First-principles data

Crystal	Space group	Functional	Pd 4d orbital occupancy per atom	Pd 4d-band center vs. EF (occupied states) [eV]	Ag 4d orbital occupancy per atom	Ag 4d-band center vs. EF (occupied states) [eV]	Al 3p orbital occupancy per atom	Al 3p-band center vs. EF (occupied states) [eV]
tetragonal Pd12AgAl3	P4/mmm	DFT (r2SCAN)	9.3	-2.73	9.8	-4.49	1.9	-3.94